First-principles data

[rev-vdW-DF2] hydroxylated (101) face of α-cristobalite SiO₂ with 4.9 OH nm⁻² present as single silanols, band of the antisymmetric Si-O stretch of O bonded to La and two Si (one mode per cell) at the reacting site after the step La-O-H* + HfCl4 → La-O-HfCl3* + HCl (earlier: LaCp3 binds at O-H and loses Cp as CpH, then H2O replaces the grafted group's Cp with OH, releasing CpH (twice)), 1.6 nm² cell (remark: such values missed their lab check in r2SCAN+rVV10; the product may have lower forms): harmonic wavenumber = 1023 cm-1